Relaxed structures from a DFT study of the step O-H* + SiMe3(NMe2) → O-SiMe3* + HNMe2 on amorphous InGaZnO4 with 6.9 OH per nm²

They can include metastable forms, forms that only their symmetry keeps from distorting, and reference structures, such as a clean host or a free molecule. Many lattices were held, and may come from another functional. Learned potentials proposed many of the starting structures, and made any amorphous part.

A slab (3 C, 12 Ga, 22 H, 12 In, 55 O, 1 Si and 12 Zn atoms), relaxed in r2SCAN+rVV10 with the first 49 atoms held:
117
Lattice="10.829 0 0 0.3179 10.7511 0 0 0 25" pbc="T T F"
H 6.159 1.301 4.788
H 9.985 6.903 4.75
O 6.706 1.677 5.482
H 1.831 8.44 5.487
O 10.09 6.826 5.7
O 8.868 9.608 5.8
H 6.772 5.285 5.884
O 2.513 8.651 6.131
H 3.297 10.146 6.311
O 6.423 4.947 6.713
Zn 3.717 7.121 6.652
Zn 6.086 3.032 6.78
O 2.601 5.678 6.766
Zn 0.766 6.134 6.838
Ga 9.493 8.29 6.821
In 7.698 0.346 6.874
O 3.888 10.652 6.912
O 5.386 7.717 7.192
O 0.259 7.92 7.801
O 4.489 2.702 7.864
Ga 4.83 9.322 7.923
O 7.258 2.042 8.019
O 1.716 3.176 7.993
Zn 1.709 9.127 7.986
H 9.552 5.044 8.146
O 6.345 10.305 8.126
In 2.622 1.39 8.152
O 10.501 5.272 8.197
O 8.415 7.617 8.2
In 3.377 4.463 8.328
In 6.727 6.307 8.395
O 9.246 10.389 8.537
O 0.994 0.127 8.631
O 3.435 8.629 8.993
In 5.629 1.426 9.35
O 4.987 5.459 9.332
Ga 10.218 0.599 9.431
O 8.09 4.944 9.369
O 9.913 2.411 9.484
Zn 8.079 2.971 9.499
In 7.68 9.351 9.533
In 0.573 3.853 9.64
In 10.23 7.105 9.588
O 3.678 0.929 9.87
O 2.184 5.177 9.933
Zn 4.381 7.154 10.131
O 6.287 7.765 10.135
O 6.467 2.804 10.714
Zn 2.419 8.977 10.718
O 0.554 8.518 10.636
O 6.589 0.076 10.726
O 1.542 2.359 10.871
Zn 5.659 4.561 11.04
O 10.399 5.534 10.966
Ga 8.673 4.978 11.2
O 8.755 8.309 11.239
O 9.953 0.352 11.283
Ga 2.896 1.185 11.624
O 3.317 7.322 11.663
Ga 7.083 7.536 11.824
Ga 10.271 9.345 11.86
O 8.898 3.292 11.968
In 2.313 5.43 12.033
O 7.164 5.706 11.975
O 3.043 10.102 12.081
In 10.755 2.186 12.204
In 6.571 1.273 12.353
O 4.257 4.582 12.409
O 4.468 1.627 12.637
Zn 4.097 8.618 12.935
O 6.016 8.455 12.98
O 1.628 1.337 13.216
O 0.973 4.079 13.277
Ga 4.725 3.219 13.529
O 1.337 6.624 13.564
O 10.774 9.613 13.621
O 7.472 0.029 13.79
O 6.609 2.953 13.801
Ga 8.417 3.402 13.789
H 1.867 7.306 14.034
Zn 1.875 10.303 13.963
O 9.759 2.151 14.237
O 9.132 5.023 14.261
Ga 6.935 9.254 14.389
Zn 9.237 0.337 14.512
Ga 0.234 5.392 14.493
O 2.894 8.709 14.506
H 5.201 5.676 14.624
O 8.251 8.003 14.679
In 1.472 2.567 14.863
O 3.609 3.12 15.034
Zn 10.239 8.478 15.109
H 3.423 8.857 15.302
H 5.043 7.24 15.409
Ga 8.548 6.354 15.45
C 4.892 6.165 15.557
H 3.739 3.845 15.659
H 3.809 6.029 15.679
O 10.379 6.701 15.749
O 5.647 9.536 15.652
O 1.408 0.685 15.789
O 0.987 4.311 15.942
H 5.553 10.47 15.866
O 10.021 10.147 16.175
H 0.623 0.431 16.298
O 7.483 5.672 16.701
H 5.713 3.182 16.845
H 0.51 4.381 16.775
H 9.363 10.096 16.874
Si 5.891 5.659 17.062
C 5.476 3.922 17.616
H 4.423 3.802 17.894
H 5.732 7.892 18.088
C 5.52 6.872 18.425
H 6.071 3.673 18.5
H 4.467 6.834 18.72
H 6.125 6.671 19.314

A slab (3 C, 12 Ga, 22 H, 12 In, 55 O, 1 Si and 12 Zn atoms), relaxed in rev-vdW-DF2 with the first 49 atoms held:
117
Lattice="10.829 0 0 0.3179 10.7511 0 0 0 25" pbc="T T F"
H 6.159 1.301 4.788
H 9.985 6.903 4.75
O 6.706 1.677 5.482
H 1.831 8.44 5.487
O 10.09 6.826 5.7
O 8.868 9.608 5.8
H 6.772 5.285 5.884
O 2.513 8.651 6.131
H 3.297 10.146 6.311
O 6.423 4.947 6.713
Zn 3.717 7.121 6.652
Zn 6.086 3.032 6.78
O 2.601 5.678 6.766
Zn 0.766 6.134 6.838
Ga 9.493 8.29 6.821
In 7.698 0.346 6.874
O 3.888 10.652 6.912
O 5.386 7.717 7.192
O 0.259 7.92 7.801
O 4.489 2.702 7.864
Ga 4.83 9.322 7.923
O 7.258 2.042 8.019
O 1.716 3.176 7.993
Zn 1.709 9.127 7.986
H 9.552 5.044 8.146
O 6.345 10.305 8.126
In 2.622 1.39 8.152
O 10.501 5.272 8.197
O 8.415 7.617 8.2
In 3.377 4.463 8.328
In 6.727 6.307 8.395
O 9.246 10.389 8.537
O 0.994 0.127 8.631
O 3.435 8.629 8.993
In 5.629 1.426 9.35
O 4.987 5.459 9.332
Ga 10.218 0.599 9.431
O 8.09 4.944 9.369
O 9.913 2.411 9.484
Zn 8.079 2.971 9.499
In 7.68 9.351 9.533
In 0.573 3.853 9.64
In 10.23 7.105 9.588
O 3.678 0.929 9.87
O 2.184 5.177 9.933
Zn 4.381 7.154 10.131
O 6.287 7.765 10.135
O 6.467 2.804 10.714
Zn 2.419 8.977 10.718
O 0.548 8.518 10.662
O 6.56 0.058 10.753
O 1.544 2.371 10.919
O 10.409 5.532 10.989
Zn 5.636 4.56 11.073
Ga 8.67 4.975 11.218
O 9.94 0.356 11.303
O 8.753 8.306 11.268
Ga 2.908 1.188 11.65
O 3.311 7.313 11.673
Ga 7.076 7.539 11.85
Ga 10.275 9.345 11.913
O 8.89 3.294 12.03
O 7.154 5.699 12.007
In 2.282 5.426 12.067
O 3.037 10.099 12.099
In 10.753 2.183 12.263
In 6.591 1.272 12.383
O 4.249 4.595 12.465
O 4.475 1.621 12.68
Zn 4.097 8.609 12.952
O 6.019 8.422 13.056
O 1.627 1.329 13.283
O 0.963 4.09 13.349
Ga 4.713 3.217 13.59
O 1.31 6.66 13.611
O 10.754 9.619 13.695
O 7.446 0.011 13.862
O 6.607 2.941 13.864
Ga 8.412 3.433 13.865
Zn 1.881 10.29 14.039
H 1.882 7.312 14.102
O 9.759 2.168 14.322
O 9.111 5.061 14.365
Ga 6.893 9.245 14.497
Zn 9.197 0.36 14.607
Ga 0.233 5.416 14.58
O 2.92 8.693 14.558
H 5.219 5.613 14.825
O 8.219 8.026 14.902
In 1.462 2.556 14.953
O 3.626 3.094 15.126
Zn 10.229 8.494 15.219
H 3.5 8.875 15.329
Ga 8.538 6.351 15.635
H 5.038 7.192 15.605
H 3.732 3.856 15.726
O 5.557 9.546 15.728
C 4.903 6.109 15.761
O 1.444 0.669 15.896
H 3.814 5.959 15.893
O 10.391 6.712 15.876
H 5.456 10.494 15.922
O 1.025 4.331 16.035
O 10.057 10.195 16.28
H 0.624 0.411 16.376
H 0.526 4.382 16.87
O 7.52 5.615 16.908
H 9.401 10.14 16.995
H 5.727 3.118 17.061
Si 5.909 5.609 17.276
C 5.495 3.864 17.84
H 4.432 3.753 18.117
H 5.753 7.867 18.293
C 5.532 6.842 18.634
H 6.092 3.611 18.732
H 4.464 6.807 18.91
H 6.123 6.642 19.543

A slab (3 C, 12 Ga, 22 H, 12 In, 55 O, 1 Si and 12 Zn atoms), relaxed in PBEsol with the first 49 atoms held:
117
Lattice="10.829 0 0 0.3179 10.7511 0 0 0 25" pbc="T T F"
H 6.159 1.301 4.788
H 9.985 6.903 4.75
O 6.706 1.677 5.482
H 1.831 8.44 5.487
O 10.09 6.826 5.7
O 8.868 9.608 5.8
H 6.772 5.285 5.884
O 2.513 8.651 6.131
H 3.297 10.146 6.311
O 6.423 4.947 6.713
Zn 3.717 7.121 6.652
Zn 6.086 3.032 6.78
O 2.601 5.678 6.766
Zn 0.766 6.134 6.838
Ga 9.493 8.29 6.821
In 7.698 0.346 6.874
O 3.888 10.652 6.912
O 5.386 7.717 7.192
O 0.259 7.92 7.801
O 4.489 2.702 7.864
Ga 4.83 9.322 7.923
O 7.258 2.042 8.019
O 1.716 3.176 7.993
Zn 1.709 9.127 7.986
H 9.552 5.044 8.146
O 6.345 10.305 8.126
In 2.622 1.39 8.152
O 10.501 5.272 8.197
O 8.415 7.617 8.2
In 3.377 4.463 8.328
In 6.727 6.307 8.395
O 9.246 10.389 8.537
O 0.994 0.127 8.631
O 3.435 8.629 8.993
In 5.629 1.426 9.35
O 4.987 5.459 9.332
Ga 10.218 0.599 9.431
O 8.09 4.944 9.369
O 9.913 2.411 9.484
Zn 8.079 2.971 9.499
In 7.68 9.351 9.533
In 0.573 3.853 9.64
In 10.23 7.105 9.588
O 3.678 0.929 9.87
O 2.184 5.177 9.933
Zn 4.381 7.154 10.131
O 6.287 7.765 10.135
O 6.467 2.804 10.714
Zn 2.419 8.977 10.718
O 0.556 8.515 10.642
O 6.571 0.068 10.737
O 1.536 2.356 10.886
Zn 5.674 4.569 11.048
O 10.41 5.537 10.966
Ga 8.683 4.978 11.192
O 8.756 8.307 11.242
O 9.948 0.349 11.284
Ga 2.897 1.183 11.627
O 3.306 7.318 11.65
Ga 7.085 7.529 11.822
Ga 10.279 9.345 11.865
O 8.904 3.305 11.978
In 2.319 5.417 12.045
O 7.178 5.701 11.979
O 3.057 10.096 12.077
In 10.751 2.183 12.224
In 6.557 1.251 12.376
O 4.286 4.618 12.434
O 4.459 1.636 12.653
Zn 4.103 8.605 12.912
O 6.016 8.387 13.02
O 1.624 1.308 13.225
O 0.97 4.065 13.297
Ga 4.732 3.231 13.532
O 1.396 6.586 13.618
O 10.752 9.594 13.638
O 6.612 2.929 13.807
Ga 8.413 3.41 13.796
O 7.721 10.739 13.856
Zn 1.873 10.277 13.988
H 1.937 7.29 14.082
O 9.726 2.124 14.229
O 9.128 5.015 14.323
Zn 9.189 0.32 14.504
Ga 0.248 5.384 14.528
O 2.91 8.679 14.489
Ga 6.881 9.199 14.456
In 1.506 2.548 14.873
O 8.214 8.003 14.869
O 3.636 3.163 15.06
H 4.986 5.651 15.173
Zn 10.207 8.481 15.153
H 3.511 8.853 15.248
H 3.681 3.991 15.58
Ga 8.558 6.32 15.558
O 5.514 9.445 15.648
O 1.428 0.666 15.806
O 10.397 6.701 15.778
H 5.436 10.376 15.919
O 1.009 4.286 15.969
H 4.894 7.212 16.008
H 0.577 0.408 16.235
C 4.808 6.12 16.16
O 10.088 10.187 16.176
H 3.762 5.929 16.471
H 0.483 4.297 16.788
O 7.574 5.56 16.824
H 9.458 10.161 16.915
H 5.698 3.122 17.188
Si 6.055 5.576 17.457
C 5.685 3.833 18.033
H 4.695 3.768 18.517
H 6.149 7.802 18.55
H 6.439 3.5 18.767
C 5.968 6.77 18.895
H 4.973 6.748 19.374
H 6.72 6.525 19.665
